Calculated properties

rhombohedral LaYCF (space group No. 160), m/n superlattice, m = 1, n = 1
functional: PET-MAD-S 1.6 (machine-learned potential)
B<sub>0</sub>: 74 GPa

Cs2AgAuO2 (space group C2/m), 1 + 1 superlattice
functional: SevenNet-0 (machine-learned potential)
B<sub>0</sub>: 16 GPa

orthorhombic BaSrZrSnO<sub>6</sub> (space group No. 25), m/n superlattice, m = 2, n = 2
functional: rigid-ion Morse (force field)
B<sub>0</sub>: 166 GPa

trigonal ZrWN<sub>2</sub> (space group No. 164)
functional: SevenNet-0 (machine-learned potential)
B<sub>0</sub>: 373 GPa

wurtzite AlAs
functional: rev-vdW-DF2
B<sub>0</sub>: 68 GPa
experiment: AlAs (zincblende, F-43m): bulk modulus 74 GPa

Zn4SeSTe2 (space group P3m1), 1 + 1 superlattice
functional: PET-OMat-S (machine-learned potential)
B<sub>0</sub>: 51 GPa

tetragonal MnFeCo<sub>2</sub>Pt<sub>2</sub>Ni<sub>2</sub> (space group No. 99), m/n superlattice, m = 1, n = 1
functional: PET-OMat-S (machine-learned potential)
B<sub>0</sub>: 177 GPa

orthorhombic Mg<sub>3</sub>Zn<sub>3</sub>S<sub>2</sub>Se<sub>4</sub> (space group No. 31), m/n superlattice, m = 2, n = 2
functional: PET-OMat-S (machine-learned potential)
B<sub>0</sub>: 53 GPa